Formula, Symmetry, Case, Method, Result
Y₂BiNbO₇, "Imma, #74", -, PBE, formation energy from the elements -2.73 eV atom⁻¹
GeBiSbSe₄, "I4̄m2, #119", at 2 GPa, PBEsol, relative volume change -3.221 %
ZnSiCS, "P3m1, #156", on the lattice of CdSiCS, GW (G0W0 from PBE), calculated bandgap energy 1.49 eV
BaHgSe₂, "R3̄m, #166", -, r2SCAN, me* 0.36 mₑ